First-principles data

ωB97X-D3(BJ) run on gas-phase ligand exchange between Si(OCH3)4 and Al(CH3)3 to form Si(CH3)(OCH3)3 and Al(CH3O)(CH3)2 finished: entropy of reaction at 298 K and 1 bar = 19.4 J/(mol K), ZPE correction to ΔH_rxn = 2.8 kJ mol⁻¹
ωB97X-D3(BJ) run on the gas-phase protolysis WOCl4 + HCOOH → WO(HCOO)Cl3 + HCl finished: entropy of reaction at 298 K and 1 bar = -23.0 J/(mol K), ZPE correction to ΔH_rxn = -10.5 kJ mol⁻¹
ωB97X-D3(BJ) run on the gas-phase reaction Al(CH3CH(CH3)O)(CH3)2 + SiH(NH2)3 → AlH(CH3CH(CH3)O)(CH3) + Si(CH3)(NH2)3, second reactant: a molecular model of a hydride on nitride; surface modeled: silicon nitride (remark: the pair has a much lower bound form, so the molecule may stay on the site instead) finished: entropy of reaction at 298 K and 1 bar = -16.2 J/(mol K), ZPE correction to ΔH_rxn = -1.5 kJ mol⁻¹
ωB97X-D3(BJ) run on gas-phase reaction MoO2Br2 + cyclo[OSiH2OSiH2] → MoO2(OSiH2OSiH2Br)Br, second reactant: a molecular model of a siloxane ring of two Si; surface modeled: silica finished: entropy of reaction at 298 K and 1 bar = -149.7 J/(mol K), ZPE correction to ΔH_rxn = 3.6 kJ mol⁻¹
ωB97X-D3(BJ) run on the gas-phase oxygen transfer WOF4 + CO → WF4 + CO2 finished: entropy of reaction at 298 K and 1 bar = 7.8 J/(mol K), ZPE correction to ΔH_rxn = 6.1 kJ mol⁻¹
ωB97X-D3(BJ) run on gas-phase reaction MoOF4 + B(OH)(OSiH3)2 → Mo(OB(OSiH3)2)(OH)F4, second reactant: a molecular model of boron's hydroxyl; surface modeled: silica finished: entropy of reaction at 298 K and 1 bar = -177.6 J/(mol K), ZPE correction to ΔH_rxn = 1.8 kJ mol⁻¹
ωB97X-D3(BJ) run on the gas-phase addition MoO2F2 + N2H4 → MoO(NH2NH)(OH)F2 finished: entropy of reaction at 298 K and 1 bar = -176.7 J/(mol K), ZPE correction to ΔH_rxn = 7.3 kJ mol⁻¹
ωB97X-D3(BJ) run on gas-phase reaction MoOCl4 + C6H5OH → Mo(OC6H5)(OH)Cl4, second reactant: a molecular model of a phenolic hydroxyl; surface modeled: an oxidised carbon mask, or a resist finished: entropy of reaction at 298 K and 1 bar = -170.5 J/(mol K), ZPE correction to ΔH_rxn = 2.2 kJ mol⁻¹
ωB97X-D3(BJ) run on gas-phase ligand exchange between RhH(CO)4 and Al(CH3)3 to form Rh(CH3)(CO)4 and AlH(CH3)2 finished: entropy of reaction at 298 K and 1 bar = -2.7 J/(mol K), ZPE correction to ΔH_rxn = 1.2 kJ mol⁻¹
ωB97X-D3(BJ) run on gas-phase protolysis MoOCl4 + HN(CH3)2 → MoO(N(CH3)2)Cl3 + HCl finished: entropy of reaction at 298 K and 1 bar = -9.5 J/(mol K), ZPE correction to ΔH_rxn = -12.4 kJ mol⁻¹
ωB97X-D3(BJ) run on gas-phase abstraction Co(tmeda)Cl2 + CH3 → Co(tmeda)Cl + CH3Cl, tmeda: tetramethylethylenediamine finished: entropy of reaction at 298 K and 1 bar = 17.8 J/(mol K), ZPE correction to ΔH_rxn = 14.4 kJ mol⁻¹
ωB97X-D3(BJ) run on the gas-phase protolysis Al(CH3)2Cl + (CH3)2NNH2 → Al(CH3N(CH3)NH)(CH3)2 + HCl finished: entropy of reaction at 298 K and 1 bar = -34.3 J/(mol K), ZPE correction to ΔH_rxn = -12.9 kJ mol⁻¹
ωB97X-D3(BJ) run on gas-phase ligand exchange between NbBr5 and Al(C2H5)3 to form Nb(C2H5)Br4 and Al(C2H5)2Br finished: entropy of reaction at 298 K and 1 bar = 8.0 J/(mol K), ZPE correction to ΔH_rxn = 4.4 kJ mol⁻¹
ωB97X-D3(BJ) run on the gas-phase protolysis MoOCl4 + N2H4 → MoO(NH2NH)Cl3 + HCl finished: entropy of reaction at 298 K and 1 bar = -24.4 J/(mol K), ZPE correction to ΔH_rxn = -7.5 kJ mol⁻¹
ωB97X-D3(BJ) run on the gas-phase ligand exchange IrF6 + SiH3N(CH3)2 → Ir(N(CH3)2)F5 + SiH3F (remark: spin-contaminated) finished: entropy of reaction at 298 K and 1 bar = 0.9 J/(mol K), ZPE correction to ΔH_rxn = -4.9 kJ mol⁻¹
ωB97X-D3(BJ) run on the gas-phase reaction Si(CH3)3(NHSi(CH3)3) + cyclo[OSiH2OSiH2OSiH2OSiH2] → Si(CH3)3(NHSiH2OSiH2OSiH2OSiH2OSi(CH3)3), second reactant: a molecular model of a siloxane ring of four Si; surface modeled: silica finished: entropy of reaction at 298 K and 1 bar = -171.6 J/(mol K), ZPE correction to ΔH_rxn = 4.0 kJ mol⁻¹
ωB97X-D3(BJ) run on homogeneous gas-phase silylation step SiH(CH3)3 + Si2H6 → CH3SiH(CH3)SiH3 + SiH3CH3 finished: entropy of reaction at 298 K and 1 bar = 14.4 J/(mol K), ZPE correction to ΔH_rxn = 0.9 kJ mol⁻¹
ωB97X-D3(BJ) run on the gas-phase reaction HfCpCl3 + cyclo[OSiH2OSiH2OSiH2] → Hf(OSiH2OSiH2OSiH2(cyclo[CHCHCHCHCH]))Cl3, second reactant: a molecular model of a siloxane ring of three Si; surface modeled: silica (remark: the new group bends back onto the metal, which a surface may not allow) finished: entropy of reaction at 298 K and 1 bar = -173.6 J/(mol K), ZPE correction to ΔH_rxn = -0.3 kJ mol⁻¹
ωB97X-D3(BJ) run on the gas-phase oxidative addition RhCl(PF3)2 + HCl → RhHCl2(PF3)2 finished: entropy of reaction at 298 K and 1 bar = -151.5 J/(mol K), ZPE correction to ΔH_rxn = 8.1 kJ mol⁻¹
ωB97X-D3(BJ) run on gas-phase protolysis Si(CH3)3(N(CH3)2) + N2H4 → Si(CH3)2(N(CH3)2)(NHNH2) + CH4 finished: entropy of reaction at 298 K and 1 bar = -23.6 J/(mol K), ZPE correction to ΔH_rxn = -3.4 kJ mol⁻¹
ωB97X-D3(BJ) run on homogeneous gas-phase silylation step Nb(CH3)3Cl2 + SiH4 → Nb(SiH3)(CH3)2Cl2 + CH4 finished: entropy of reaction at 298 K and 1 bar = -9.2 J/(mol K), ZPE correction to ΔH_rxn = 11.6 kJ mol⁻¹
ωB97X-D3(BJ) run on gas-phase abstraction Ir(EtCp)(cod) + CH3 → Ir(cyclo[C(CH2CH2)CHCHCHCH])(cod) + CH4, cod: 1,5-cyclooctadiene finished: entropy of reaction at 298 K and 1 bar = -1.2 J/(mol K), ZPE correction to ΔH_rxn = 0.3 kJ mol⁻¹
ωB97X-D3(BJ) run on the gas-phase reaction HfCpCl3 + SiH(OSiH3)3 → HfHCl3 + Si(OSiH3)3(cyclo[CHCHCHCHCH]), second reactant: a molecular model of a hydride; surface modeled: silica finished: entropy of reaction at 298 K and 1 bar = -1.9 J/(mol K), ZPE correction to ΔH_rxn = -8.1 kJ mol⁻¹
ωB97X-D3(BJ) run on formation of Pt(C2H5)Cl2I(CO) from PtCl2(CO) and CH3CH2I by gas-phase oxidative addition finished: entropy of reaction at 298 K and 1 bar = -174.5 J/(mol K), ZPE correction to ΔH_rxn = 4.4 kJ mol⁻¹
ωB97X-D3(BJ) run on the gas-phase abstraction Al(CH3CH(CH3)O)(CH3)2 + OH → Al(CH3CH(CH3)O)(CH2)(CH3) + H2O finished: entropy of reaction at 298 K and 1 bar = 2.0 J/(mol K), ZPE correction to ΔH_rxn = 0.5 kJ mol⁻¹
ωB97X-D3(BJ) run on the gas-phase protolysis WCl5 + (CH3)2NNH2 → W(CH3N(CH3)NH)Cl4 + HCl finished: entropy of reaction at 298 K and 1 bar = -28.2 J/(mol K), ZPE correction to ΔH_rxn = -11.6 kJ mol⁻¹
ωB97X-D3(BJ) run on VOCl3 + SiH3 → VOCl2 + SiH3Cl (abstraction, gas phase) finished: entropy of reaction at 298 K and 1 bar = 18.8 J/(mol K), ZPE correction to ΔH_rxn = 6.6 kJ mol⁻¹
ωB97X-D3(BJ) run on gas-phase ligand exchange Ru(acac)2(CO)2 + Si2H6 → RuH(acac)(CO)2 + CH3C(O)CHC(CH3)OSiH2SiH3, acac: acetylacetonate finished: entropy of reaction at 298 K and 1 bar = 41.8 J/(mol K), ZPE correction to ΔH_rxn = 2.9 kJ mol⁻¹
ωB97X-D3(BJ) run on gas-phase abstraction Ni(tmeda)Cl2 + H → Ni(tmeda)Cl + HCl, tmeda: tetramethylethylenediamine finished: entropy of reaction at 298 K and 1 bar = 50.2 J/(mol K), ZPE correction to ΔH_rxn = 10.0 kJ mol⁻¹
ωB97X-D3(BJ) run on the gas-phase abstraction Ir(MeCp)(chd) + CH3 → Ir(cyclo[C(CH2)CHCHCHCH])(chd) + CH4, chd: 1,3-cyclohexadiene finished: entropy of reaction at 298 K and 1 bar = -7.9 J/(mol K), ZPE correction to ΔH_rxn = 3.6 kJ mol⁻¹
ωB97X-D3(BJ) run on gas-phase ligand exchange between WOF4 and AlH3 to form WH(O)F3 and AlH2F finished: entropy of reaction at 298 K and 1 bar = 29.0 J/(mol K), ZPE correction to ΔH_rxn = 5.8 kJ mol⁻¹
ωB97X-D3(BJ) run on the gas-phase reaction H2O + SiF(OSiH3)3 → HF + Si(OH)(OSiH3)3, second reactant: a molecular model of a fluoride; surface modeled: silica finished: entropy of reaction at 298 K and 1 bar = 8.9 J/(mol K), ZPE correction to ΔH_rxn = -2.5 kJ mol⁻¹